{"formula": "Ni8Al", "sg": "I4/mmm", "xc": "r2SCAN", "net spin moment [μ_B/atom]": 0.45}
{"formula": "AlTa3N4", "sg": "Pm-3m", "xc": "r2SCAN", "N_3p(EF) of Al in states/(eV·Al atom)": 0.050, "N_5d(EF) of Ta in states/(eV·Ta atom)": 0.83, "N_2p(EF) of N in states/(eV·N atom)": 0.13}
{"formula": "Rh₂VSn", "sg": "No. 139", "xc": "r2SCAN", "elastic constant C11 [GPa]": 261, "elastic constant C12 [GPa]": 122, "elastic constant C13 [GPa]": 177, "elastic constant C33 [GPa]": 277, "elastic constant C44 [GPa]": 106, "elastic constant C66 [GPa]": 137}
{"formula": "Sr2CuO3", "sg": "Immm", "xc": "r2SCAN", "mean combined spin moment of each Cu atom and the polarization it induces [μB]": 0.55}
{"formula": "Ca₂MgRh₂", "sg": "No. 127", "xc": "r2SCAN", "absolute value of eQV_zz/h at the magnesium nucleus [MHz]": 14.4, "highest ν_NQR(Mg) [MHz]": 4.31, "electric field gradient Vzz at Rh [×10²¹ V/m²]": -5.53, "electric field gradient asymmetry η at the rhodium nucleus": 0.83}
{"formula": "SrZnSi₂", "sg": "No. 63", "xc": "r2SCAN", "reflectivity at 450 nm [%]": 43, "reflectivity at 550 nm [%]": 49, "reflectivity at 633 nm [%]": 54, "reflectivity at 650 nm [%]": 55}
{"formula": "AgInGeO4", "sg": "I-4", "xc": "r2SCAN", "calculated minimum direct band gap [eV]": 1.29}
{"formula": "Y₂Zn₂Sn", "sg": "No. 65", "xc": "r2SCAN", "elastic constant C11 [GPa]": 149, "elastic constant C12 [GPa]": 38.5, "elastic constant C13 [GPa]": 51.2, "elastic constant C22 [GPa]": 134, "elastic constant C23 [GPa]": 51.5, "elastic constant C33 [GPa]": 84.5}
{"formula": "BaLaAg₂", "sg": "No. 11", "xc": "r2SCAN", "reflectivity at 450 nm [%]": 47, "reflectivity at 550 nm [%]": 50, "reflectivity at 633 nm [%]": 55, "reflectivity at 650 nm [%]": 56}
{"formula": "CoSnS", "sg": "Pmn21", "xc": "r2SCAN", "mean Bader basin volume V_Bader of Co [Å^3]": 11.6, "mean Bader basin volume V_Bader of Sn [Å^3]": 20.1, "mean Bader basin volume V_Bader of S [Å^3]": 18.3}
{"formula": "NiCrAsO₆", "sg": "No. 102", "xc": "r2SCAN+U", "calculated E_gap [eV]": 0.00}
{"formula": "Ni₅Rh₂Ir", "sg": "No. 139", "xc": "r2SCAN", "Rh spin moment magnitude (with SOC) [μB]": 0.69, "Ir spin moment magnitude (with SOC) [μB]": 0.50, "spin contribution to the total magnetic moment with SOC [μB per formula unit]": 5.73}
{"formula": "Cs₂US₂Br₄", "sg": "No. 12", "xc": "HSE06", "calculated minimum direct band gap [eV]": 2.62, "calculated E_gap with SO coupling [eV]": 2.24, "calculated smallest same-k valence-to-conduction gap with SOC [eV]": 2.32}
{"formula": "Ca3Au4Bi", "sg": "R-3m", "xc": "r2SCAN", "CIE 1976 lightness": 82, "a* value": 0.00, "CIELAB b*": 1, "colour coordinate C* (CIELAB)": 1}
{"formula": "Nd₃Tl₅", "sg": "No. 63", "xc": "r2SCAN", "reflectivity at 450 nm [%]": 55, "reflectivity at 550 nm [%]": 55, "reflectivity at 633 nm [%]": 56, "reflectivity at 650 nm [%]": 57}
{"formula": "Cs3KAu2As2", "sg": "Pm", "xc": "r2SCAN + SOC", "energy separation of the spin-split valence bands [meV]": 9, "valence-band spin-splitting strength αv [eV Å]": 0.13, "conduction-electron spin splitting [meV]": 6, "spin-splitting coefficient α for conduction electrons [eV Å]": 0.20}
{"formula": "Rb₂BiPuSe₄", "sg": "No. 10", "xc": "r2SCAN+rVV10", "net spin moment [μ_B/atom]": 0.00}
{"formula": "SrRhZnSi₂", "sg": "No. 119", "xc": "r2SCAN", "CIE 1976 lightness": 65, "a* value": 1, "CIELAB b*": -8, "colour coordinate C* (CIELAB)": 8}
{"formula": "La₅Al₃", "sg": "No. 140", "xc": "r2SCAN", "magnetization [T]": 0.017, "spin polarisation P(EF) [%]": -2}
{"formula": "LaGaSe₂", "sg": "No. 6", "xc": "r2SCAN+rVV10 shifted to the HSE06 gap", "long-wavelength limit of the optical refractive index n∞": 3.34, "ion-clamped dielectric constant": 11.2, "index of refraction n for 589 nm light": 4.31, "long-wavelength birefringence": 0.336, "birefringence at 589 nm": 0.746, "direct-transition absorption onset at α = 1 × 10⁴ cm⁻¹ [eV]": 1.72}
{"formula": "NiPt₉In₂", "sg": "No. 123", "xc": "r2SCAN + SOC", "Ni orbital magnetic moment (spin quantization axis along b) [μB]": 0.033, "mL(Ni) with spins along the c direction [μB]": 0.035}
{"formula": "Ta₃WB₄", "sg": "No. 6", "xc": "r2SCAN", "unscreened plasma energy of the conduction electrons [eV]": 5.24, "lowest principal unscreened plasma frequency [eV]": 4.57, "solar absorptivity of the opaque material [%]": 42, "daylight transmission at 10 nm thickness [%]": 24, "hyperbolic window width [eV]": 0.00, "mean ε2 over 800–2500 nm (interband only, no Drude term)": 34}
{"formula": "YSc₂Ag₃", "sg": "No. 123", "xc": "r2SCAN", "small-sphere absorption in water over the 400–700 nm range [μm²/μm³]": 30, "small-sphere absorption in water over the 700–1350 nm range [μm²/μm³]": 9.3}
{"formula": "CaNi₂(P₂O₇)₂", "sg": "No. 1", "xc": "HSE06", "max abs(m) in Ni atomic spheres [μB]": 1.82, "max abs(m) in O atomic spheres [μB]": 0.41}
{"formula": "Pa(SO₄)₂Br", "sg": "No. 164", "xc": "r2SCAN", "splitting of the top two valence bands [eV]": 0.00}
{"formula": "K₄OSe", "sg": "No. 14", "xc": "r2SCAN+rVV10", "NN K–O separation [Å]": 2.49, "NN K–Se separation [Å]": 3.12}
{"formula": "NaIF₆", "sg": "No. 148", "xc": "r2SCAN", "splitting of the top two valence bands [eV]": 2.35}
{"formula": "SrCaPd₂Ga₄", "sg": "No. 38", "xc": "r2SCAN", "palladium 4d occupation number per atom": 9.3, "palladium 4d band centre (filled states only, Fermi level at zero) [eV]": -3.60, "gallium 4s occupation number per atom": 1.3, "gallium 4s band centre (filled states only, Fermi level at zero) [eV]": -6.22, "gallium 4p occupation number per atom": 2.4, "gallium 4p band centre (filled states only, Fermi level at zero) [eV]": -2.65}
{"formula": "Ba₂Mo₃O₁₀", "sg": "No. 12", "xc": "r2SCAN+U shifted to the HSE06 gap", "calculated optical absorption onset relative to Eg [eV]": 0.09, "direct-transition absorption onset at α = 10 × 10⁴ cm⁻¹ [eV]": 3.28, "direct absorption coefficient at 589 nm [per μm]": 5.1, "ideal solar cell efficiency for a 0.5 μm thick absorber with direct absorption only [%]": 30.5}
{"formula": "Zr₆AuIn", "sg": "No. 200", "xc": "r2SCAN", "reflectivity at 450 nm [%]": 61, "reflectivity at 550 nm [%]": 65, "reflectivity at 633 nm [%]": 73, "reflectivity at 650 nm [%]": 73}
{"formula": "Ni₃Sb₂S₂", "sg": "No. 12", "xc": "r2SCAN", "sulfur 3p occupation number per atom": 4.6, "sulfur 3p band centre (filled states only, Fermi level at zero) [eV]": -4.36}
{"formula": "Tl₃CaIn₃I₈", "sg": "No. 166", "xc": "r2SCAN+rVV10", "thallium 6s occupation number per atom": 2.0, "thallium 6s band centre (filled states only, valence band top at zero) [eV]": -4.68, "thallium 6p occupation number per atom": 1.0, "indium 5s occupation number per atom": 1.9, "indium 5s band centre (filled states only, valence band top at zero) [eV]": -2.93, "indium 5p occupation number per atom": 1.0}